Simulation summary

Formula & Symmetry & System & Theory & Remark & ¹⁷⁷Hf isotropic hyperfine parameter a_iso [MHz] & Dipolar ¹⁷⁷Hf hyperfine coupling constant T (A∥ = a_iso + 2T) [MHz] \\
\hline
monoclinic HfO2 & P21/c & Zr on Hf's site next to interstitial N, charge 0, spin 1/2, about C1 symmetry, nucleus: Hf with 7 O at 2.07 to 2.29 Å and 1 N at 2.21 Å, 2.21 Å from the atom with the most spin & PBEsol on HSE06 geometries & this charge is never the stable one; the isotropic part lacks core polarization & -10.4 & -0.20 \\